Ge1 S4 Sn1 in P2/m was studied in LDA, where its electron effective mass m* equals 0.44 m0.
The (11-20) surface of PtCoO2 in R-3m (7.0 Å film) was studied in LDA, where its E_vac − EF equals 4.78 eV.
Within PBE, N substituting for O (4-fold site) in M'-YTaO4 in P2/c (12.5% N) is found to have a total spin magnetic moment of the cell of 1 μB and a maximum local spin moment of 0.428 μB.
Within PBE, the (010) face of Co5 Ni1 Ru1 in Cm (t_film = 6.3 Å) is found to have a DOS within ~0.2 eV of EF of 1.486 states/eV per atom, a spin polarization ratio near the Fermi energy of -38.59 % and a maximum local spin moment of 1.933 μB.